Calculated properties

Co₂NiSc₆ [Immm] was studied in r2SCAN meta-GGA, where its d_NN(Co–Co) equals 2.13 Å, its d_NN(Sc–Co) equals 2.51 Å and its d_NN(Sc–Ni) equals 2.73 Å.

AuPd₂Zn [P4/mmm] was studied in r2SCAN meta-GGA, where its d_NN(Pd–Zn) equals 2.59 Å and its d_NN(Pd–Au) equals 2.84 Å.

BiInZr [I4/mmm] was studied in r2SCAN+rVV10, where its d_NN(In–Bi) equals 2.99 Å and its d_NN(Zr–In) equals 3.08 Å.

Within r2SCAN meta-GGA, CCr₂HfP [Cmcm] is found to have a d_NN(Cr–C) of 1.86 Å, a d_NN(Cr–P) of 2.28 Å and a d_NN(Hf–C) of 2.46 Å.

Within r2SCAN+rVV10, CsTl2AcBr6 [R3] is found to have a d_NN(Ac–Br) of 3.03 Å, a d_NN(Tl–Br) of 3.24 Å and a d_NN(Cs–Br) of 3.50 Å.

Within r2SCAN+rVV10, Cs3Bi2Br9 [P-3m1] is found to have a d_NN(Bi–Br) of 2.73 Å and a d_NN(Cs–Br) of 3.92 Å.

Ba₂Cu₃MgSn₄ [P-4m2] was studied in r2SCAN meta-GGA, where its d_NN(Cu–Sn) equals 2.69 Å, its d_NN(Mg–Sn) equals 2.82 Å and its d_NN(Ba–Sn) equals 3.54 Å.

Mo₄NbW₅ [P4/mmm] was studied in r2SCAN meta-GGA, where its d_NN(W–Mo) equals 2.73 Å and its d_NN(Nb–W) equals 2.79 Å.

AuO₆SbTe [P-31c] was studied in r2SCAN meta-GGA, where its d_NN(Te–O) equals 1.95 Å, its d_NN(Sb–O) equals 2.01 Å and its d_NN(Au–O) equals 2.50 Å.

Sr2BeUS5 [Cmc21] was studied in r2SCAN meta-GGA, where its d_NN(Be–S) equals 2.02 Å, its d_NN(U–S) equals 2.64 Å and its d_NN(Sr–S) equals 2.94 Å.

AgPd₉Zr₂ [P4/mmm] was studied in r2SCAN meta-GGA, where its d_NN(Zr–Pd) equals 2.75 Å, its d_NN(Pd–Pd) equals 2.80 Å and its d_NN(Pd–Ag) equals 2.82 Å.

F₈H₂K₂Pt [P2₁/c] was studied in r2SCAN meta-GGA, where its d_NN(H–F) equals 0.96 Å, its d_NN(Pt–F) equals 1.94 Å and its d_NN(K–F) equals 2.63 Å.

BeF₁₂Rb₂Zn₃ [R-3m] was studied in r2SCAN meta-GGA, where its d_NN(Be–F) equals 1.74 Å, its d_NN(Zn–F) equals 1.91 Å and its d_NN(Rb–F) equals 3.02 Å.

Ni₂PtSn [P4/mmm] was studied in r2SCAN meta-GGA, where its d_NN(Ni–Pt) equals 2.68 Å and its d_NN(Ni–Sn) equals 2.68 Å.

CoGa₂La₄ [P2₁/m] was studied in r2SCAN meta-GGA, where its d_NN(La–Co) equals 2.38 Å, its d_NN(Co–Ga) equals 2.45 Å and its d_NN(Ga–Ga) equals 2.96 Å.

Within r2SCAN+rVV10, Ag₂BaSe₂ [Pnma] is found to have a d_NN(Ag–Se) of 2.64 Å and a d_NN(Ba–Se) of 3.30 Å.

Within r2SCAN meta-GGA, IrLaTa [P4/nmm] is found to have a d_NN(Ta–Ir) of 2.59 Å and a d_NN(La–Ir) of 3.07 Å.

Within r2SCAN+rVV10, BiCl₁₂Fr₄Sb [P4/mmm] is found to have a d_NN(Sb–Cl) of 2.39 Å, a d_NN(Bi–Cl) of 2.71 Å and a d_NN(Fr–Cl) of 3.58 Å.

antimony triselenide (Sb₂Se₃) [P2₁/c] was studied in r2SCAN+rVV10, where its d_NN(Sb–Se) equals 2.57 Å.

Within r2SCAN meta-GGA, K2CdPb [Cmcm] is found to have a d_NN(Cd–Pb) of 2.86 Å and a d_NN(K–Pb) of 3.76 Å.

Within r2SCAN meta-GGA, Na₂Si₃O₇·H₂O [P2₁/c] is found to have a d_NN(H–O) of 0.96 Å, a d_NN(Si–O) of 1.57 Å and a d_NN(Na–O) of 2.31 Å.

Within r2SCAN meta-GGA, K₂LiNbO₄ [C2/m] is found to have a d_NN(Nb–O) of 1.84 Å, a d_NN(Li–O) of 1.96 Å and a d_NN(K–O) of 2.62 Å.

Ba2Rh3 [Cmce] was studied in r2SCAN meta-GGA, where its d_NN(Rh–Rh) equals 2.59 Å and its d_NN(Ba–Rh) equals 3.19 Å.

RbKPtC2 [P3m1] was studied in r2SCAN meta-GGA, where its d_NN(C–C) equals 1.27 Å, its d_NN(Pt–C) equals 1.97 Å, its d_NN(Rb–C) equals 3.08 Å and its d_NN(K–C) equals 3.11 Å.

HfMn4Ga [F-43m] was studied in r2SCAN meta-GGA, where its d_NN(Mn–Mn) equals 2.45 Å, its d_NN(Mn–Ga) equals 2.90 Å and its d_NN(Hf–Mn) equals 2.91 Å.

Ba₂Na₃NpSe₆ [C2/m] was studied in r2SCAN+rVV10, where its d_NN(Np–Se) equals 2.74 Å, its d_NN(Na–Se) equals 2.96 Å and its d_NN(Ba–Se) equals 3.20 Å.

Within r2SCAN meta-GGA, Ru₃SiY₂ [R-3m] is found to have a d_NN(Ru–Si) of 2.55 Å and a d_NN(Y–Ru) of 2.92 Å.

Within r2SCAN+rVV10, C₈H₁₀Cl₂N₆Zn [C2/c] is found to have a d_NN(N–H) of 1.01 Å, a d_NN(C–H) of 1.08 Å, a d_NN(C–N) of 1.32 Å, a d_NN(Zn–N) of 2.02 Å and a d_NN(Zn–Cl) of 2.24 Å.

Within r2SCAN meta-GGA, Y4Rh9Ga5 [R-3m] is found to have a d_NN(Rh–Ga) of 2.49 Å, a d_NN(Y–Rh) of 3.04 Å and a d_NN(Y–Ga) of 3.20 Å.

Co₄Hf₅Zn [P4/mmm] was studied in r2SCAN meta-GGA, where its d_NN(Hf–Co) equals 2.74 Å and its d_NN(Hf–Zn) equals 2.84 Å.

Within r2SCAN meta-GGA, La₂Pd₄SiSn₃ [P-4m2] is found to have a d_NN(Pd–Si) of 2.58 Å, a d_NN(Pd–Sn) of 2.58 Å and a d_NN(La–Sn) of 3.42 Å.

Within r2SCAN+U, Sr2YFe2GaO7 [Cc] is found to have a d_NN(Ga–O) of 1.82 Å, a d_NN(Fe–O) of 1.94 Å, a d_NN(Y–O) of 2.24 Å and a d_NN(Sr–O) of 2.43 Å.